Simulation summary

When ordered NbW₀.₅Mo₀.₅ (space group #225) is calculated with DFT-r2SCAN, the atomic volume is 17 Å3/atom.